Within DFT (r2SCAN), the (100) surface of LaIr2Ge2 (P4/nmm) (6.4 Å film) is found to have an average nearest-neighbour interatomic distance of 2.577 angstrom, a height difference between the highest and lowest nuclei in the film of 4.572 angstrom and a shortest interatomic distance of 2.393 angstrom.

Within hybrid DFT (HSE06), the (110) AgBSe2 surface (I-42d) (10.0 Å film) is found to have an average nearest-neighbour interatomic distance of 2.172 angstrom, a height difference between the highest and lowest nuclei in the film of 9.520 angstrom and a shortest interatomic distance of 1.914 angstrom.

Within r2SCAN+D3(BJ), an isolated sheet of ScSbSe2Te (Cm) (1 layer) is found to have an average nearest-neighbour interatomic distance of 2.753 angstrom, a geometric thickness (center to center of the outermost atoms) of 6.816 angstrom, a cell parameter a of 3.995 angstrom and a b of 6.998 angstrom.

the (10-10) Sc2InN surface (P6_3/mmc) (11.2 Å film) was studied in DFT (r2SCAN), where its average nearest-neighbour interatomic distance equals 2.411 angstrom, its height difference between the highest and lowest nuclei in the film equals 10.44 angstrom and its shortest interatomic distance equals 2.095 angstrom.